DFT results

InZnCa (Pnma, orthorhombic) by r2SCAN+rVV10 → net magnetic moment μ 0.00 μB per atom
V7OsSc8O32 (C2, monoclinic) by DFT (r2SCAN) → ρ 4.70 g/cc, decomposition energy (negative if stable) 46 meV per atom, energy of cohesion 6.40 eV atom⁻¹
CdBeS2 (I-42d) by DFT (r2SCAN) → mean atomic volume 19.0 Å3/atom
WY3O7 (Cmcm, orthorhombic) by r2SCAN+U (remark: the magnetic order is undecided) → largest local moment 0.45 Bohr magnetons, saturation magnetization 0.08 T, energy change from FM to the most stable non-FM ordering 0.0 meV per magnetic atom
Zn2CdMgTe4 (I-4, tetragonal) by r2SCAN+rVV10 → ρ 5.19 g/cc, decomposition energy (negative if stable) 9 meV per atom, energy of cohesion 2.69 eV atom⁻¹
Ca3Cu12FeSn16O48 (Cm) by hybrid DFT (HSE06) → heat of formation -1.47 eV atom⁻¹
V2Sc3Si3 (P63/mcm, hexagonal), (10-10)-oriented surface by RPBE (remark: on the Sc side of (10−10), with the saddle 1.38 eV below the gas) → dissociative adsorption barrier of gas-phase N2 (RPBE) 0.00 eV
Pb5Co3Ge (C2/m, monoclinic) by DFT (r2SCAN) → ρ 10.46 g/cc, decomposition energy (negative if stable) 289 meV per atom, energy of cohesion 3.31 eV atom⁻¹, N(E_F) 0.24 per eV per atom